crystal & method & remark & result \\
\hline
Al(CH$_{3}$CH(CH$_{2}$)CH$_{3}$)I2 on the Al/Sc-terminated Al$_{3}$Sc(111) surface & rev-vdW-DF2 & some starts fell apart, so it may be short-lived & shortest bond from adsorbate Al to surface Al 2.63 Å; shortest bond from adsorbate Al to surface Sc 3.17 Å; shortest bond from adsorbate I to surface Sc 3.02 Å; shortest bond from adsorbate I to surface Al 3.25 Å; Al-C bond length within the adsorbate 2.00 Å; longest C-C bond length within the adsorbate 1.54 Å \\
AlF* on Al-terminated Al$_{3}$Ta(110) & rev-vdW-DF2 & - & shortest bond from adsorbate Al to surface Al 2.76 Å; Al-F bond length within the adsorbate 1.68 Å \\
Al(N(CH3)2)3Br adsorbed on Al-terminated γ-TiAl(110) & rev-vdW-DF2 & - & shortest bond from adsorbate Al to surface Al 3.10 Å; shortest bond from adsorbate N to surface Al 2.06 Å; Al-Br bond length within the adsorbate 2.36 Å; longest Al-N bond length within the adsorbate 2.01 Å; longest C-N bond length within the adsorbate 1.50 Å \\
AlH(N(CH3)2)2 adsorbed on Al-terminated θ-CuAl2(001) & rev-vdW-DF2 & - & shortest bond from adsorbate Al to surface Al 2.65 Å; shortest bond from adsorbate N to surface Al 2.00 Å; longest Al-N bond length within the adsorbate 1.97 Å; longest C-N bond length within the adsorbate 1.49 Å; Al-H bond length within the adsorbate 1.60 Å \\